ordered In0.25Al0.75As0.25Sb0.75 (R3m), Hg-on-In substitution (Hg_In), site fraction 1/4 by vdW-DF2 (remark: doubtful) -> net μ_spin per cell 0.000 Bohr magnetons, largest local magnetic moment (spin contribution) 0.000 Bohr magnetons
trizirconium tetranitride (I41/amd), C-on-N substitution (C_N), site fraction 1/16 by AM05 (remark: doubtful) -> net μ_spin per cell 0.393 Bohr magnetons, largest local magnetic moment (spin contribution) 0.174 Bohr magnetons
ordered Sc0.5In0.5N (Pmm2), C-on-N substitution (C_N) (site 5 of 6), doped with 8.33% carbon by PBEsol (remark: doubtful: the moment doesn't fit the electron count, so bands are partly filled on this k-mesh) -> net μ_spin per cell 0.687 Bohr magnetons, largest local magnetic moment (spin contribution) 0.113 Bohr magnetons
Ga3ScMg2O8 (Cm), Pb-on-Ga substitution (Pb_Ga) (site 3 of 3), site fraction 1/6 by LDA (remark: doubtful) -> net μ_spin per cell 0.015 Bohr magnetons, largest local magnetic moment (spin contribution) 0.006 Bohr magnetons
ordered GaSe0.625S0.375 (P3m1), P-on-S substitution (P_S) (site 3 of 3), site fraction 1/9 by rVV10 (remark: doubtful) -> net μ_spin per cell 0.125 Bohr magnetons, largest local magnetic moment (spin contribution) 0.028 Bohr magnetons
monoclinic hafnium(IV) oxide, neutral vacant Hf site (Va_Hf), supercell of 24 atoms by r2SCAN -> net μ_spin per cell 2.058 Bohr magnetons, largest local magnetic moment (spin contribution) 0.646 Bohr magnetons
beta-trisilicon tetranitride (P63/m), S-on-N substitution (S_N) (site 1 of 2), site fraction 1/24 by revPBE+D3 -> net μ_spin per cell 1 Bohr magnetons, largest local magnetic moment (spin contribution) 0.160 Bohr magnetons
gallium monosulfide, neutral vacant Ga site (Va_Ga) in a sheet, supercell of 36 atoms by PBE+D3(BJ) -> net μ_spin per cell 1 Bohr magnetons, largest local magnetic moment (spin contribution) 0.159 Bohr magnetons
HAl5O8 (P63mc), Ge substituting for Al (site 1 of 3), 1 in 10 by r2SCAN+rVV10 -> net μ_spin per cell 0.938 Bohr magnetons, largest local magnetic moment (spin contribution) 0.176 Bohr magnetons
ordered Hf0.25Zr0.75O2 (Pmm2), Bi-on-Zr substitution (Bi_Zr) (site 1 of 2), site fraction 1/6 by PBE -> net μ_spin per cell 0.979 Bohr magnetons, largest local magnetic moment (spin contribution) 0.160 Bohr magnetons
wurtzite zinc monosulfide (P63mc), neutral H in an interstitial position (H_i), 36-atom supercell at -0.5% (0001) epitaxial strain by HSE03 (remark: doubtful) -> net μ_spin per cell 1 Bohr magnetons
CdSbS2Br (C2/m), Se-on-Br substitution (Se_Br), doped with 16.7% selenium by r2SCAN -> net μ_spin per cell 0.918 Bohr magnetons, largest local magnetic moment (spin contribution) 0.163 Bohr magnetons
Ba3SrNb2O9 (P-3m1), Mo substituting for Nb, 1 in 4 by PBEsol (remark: doubtful: the moment doesn't fit the electron count, so bands are partly filled on this k-mesh) -> net μ_spin per cell 0.500 Bohr magnetons, largest local magnetic moment (spin contribution) 0.395 Bohr magnetons
ZnSnN2 (R3m), neutral Zn vacancy, 28-atom cell by r2SCAN -> net μ_spin per cell 2.074 Bohr magnetons, largest local magnetic moment (spin contribution) 0.399 Bohr magnetons
AlN (F-43m), C substituting for N, 1 in 27 by AM05 -> net μ_spin per cell 0.999 Bohr magnetons, largest local magnetic moment (spin contribution) 0.280 Bohr magnetons
ordered In0.5Al0.5As0.5P0.5 (P3m1), Si-on-As substitution (Si_As), site fraction 1/9 by r2SCAN (remark: doubtful) -> net μ_spin per cell 0.243 Bohr magnetons, largest local magnetic moment (spin contribution) 0.023 Bohr magnetons
graphite (C) (P63/mmc), B substituting for C (site 1 of 2), under +3% of biaxial strain in the (0001) plane, 1 in 48 by r2SCAN+rVV10 (remark: doubtful) -> net μ_spin per cell 0.259 Bohr magnetons, largest local magnetic moment (spin contribution) 0.014 Bohr magnetons
ordered W0.75Mo0.25S2 (P-6m2), As-on-S substitution (As_S) (site 1 of 4), site fraction 1/24 by rVV10 (remark: doubtful) -> net μ_spin per cell 0.213 Bohr magnetons, largest local magnetic moment (spin contribution) 0.025 Bohr magnetons
ZnMg2S3 (P-3m1), Au-on-Zn substitution (Au_Zn), site fraction 1/4 by PBE+D3 (remark: doubtful) -> net μ_spin per cell 0.325 Bohr magnetons, largest local magnetic moment (spin contribution) 0.089 Bohr magnetons
ordered Si1.5Ge1.5N4 (R3), neutral vacant N site (Va_N) (next to 3 Ge), supercell of 28 atoms by r2SCAN -> net μ_spin per cell 1 Bohr magnetons, largest local magnetic moment (spin contribution) 0.133 Bohr magnetons
AlBN2 (Cm), C-on-N substitution (C_N) (4-fold site), site fraction 1/16 by rev-vdW-DF2 -> net μ_spin per cell 1 Bohr magnetons, largest local magnetic moment (spin contribution) 0.333 Bohr magnetons
rock salt rubidium fluoride, S-on-F substitution (S_F), site fraction 1/16 by PBE -> net μ_spin per cell 1 Bohr magnetons, largest local magnetic moment (spin contribution) 0.796 Bohr magnetons
Sb2Ge3O9, Al-on-Ge substitution (Al_Ge) in a sheet, site fraction 1/6 by PBEsol+D3 -> net μ_spin per cell 1 Bohr magnetons, largest local magnetic moment (spin contribution) 0.157 Bohr magnetons
hafnium germanate (Cmmm), neutral vacant Hf site (Va_Hf), supercell of 24 atoms by PBEsol (remark: doubtful: the moment doesn't fit the electron count, so bands are partly filled on this k-mesh) -> net μ_spin per cell 3.547 Bohr magnetons, largest local magnetic moment (spin contribution) 0.473 Bohr magnetons